DFT results

rev-vdW-DF2 gives NbPI (P-6m2) (at 0.5 GPa) a relative change in volume ΔV/V0 of -1.487 %. LDA gives Ta2HfC3 (#71) (under biaxial strain of -1.5% in the (001) plane, other dimensions fixed) a calculated E_gap of 0.00 eV. PBE+D3(BJ) predicts that MgSiPAs (#160) ((0001) in-plane biaxial strain of -3%) has an electronic density of states near the Fermi level (within about 0.2 eV) of 0.388 states/eV per atom, a mean Fermi velocity ⟨vF⟩ of 4.148 10⁵ m/s, an E_strain of 13.78 meV/atom and a mean biaxial stress (tension positive) of -3.392 GPa. RPBE predicts that SnK4S4 (#215) ((001) in-plane biaxial strain of +1.5%) has a CBM effective mass of 0.45 m0. PET-OMat-S+D3(BJ) (machine-learned potential) predicts that HfSnSe4 (C2/m) (+2.4% biaxial strain in the (100) plane) has a cell volume per atom of 25.7 Å^3/atom. optB86b-vdW gives InNi2Ti (#225) ((001) in-plane biaxial strain of +1.5%) an electronic density of states near the Fermi level (within about 0.2 eV) of 0.893 states/eV per atom and a mean Fermi velocity ⟨vF⟩ of 2.717 10⁵ m/s. MACE-MPA-0 (machine-learned potential) predicts that Ni3Cu5 (Cm) (remark: without LO-TO splitting) has a highest optical phonon frequency at Γ of 249 cm^-1. PET-OMAD-S+D3(BJ) (machine-learned potential) predicts that InSbSe2Te (#160) has a G_VRH of 21.32 GPa, a Young's modulus E in the Hill approximation of 56.44 GPa, a C11 of 85.64 GPa, a C12 of 40.90 GPa, a C13 of 38.61 GPa and a C33 of 74.17 GPa.